1. Mo(110)-(2×1)-O (θ = 1/2, 3-fold hollow sites), surface Mo atom (bonded to O and 10 Mo, and to C of the adsorbate; 1.2 Å below the adsorbate-free surface's top heavy atom) beside intact adsorbed CO2, surface coverage 0.89 nm⁻²: RPBE ΔSCF on r²SCAN+rVV10 geometries Mo 3d5/2 core-electron binding energy (CEBE) from E_F on a scale anchored to one measured line 227.86 eV, binding energy offset of the molybdenum 3d5/2 photoemission peak from the substrate's own peak -0.04 eV
2. bare Co(0001) surface, Mo atom (in ClMoO2; bonded to 2 O and Cl, and to 2 Co of the surface) of reacted MoO2Cl2 (split into ClMoO2 (on Co) and Cl (on Co)), surface coverage 1.19 nm⁻²: r²SCAN ΔSCF on r²SCAN+rVV10 geometries (remark: its lab check passed, but had no case like this; its calibration, in a metal, may not carry over; other products may be lower; less sure for a transition metal in a compound) Mo 3d5/2 core-electron binding energy (CEBE) from E_F on a scale anchored to one measured line 229.16 eV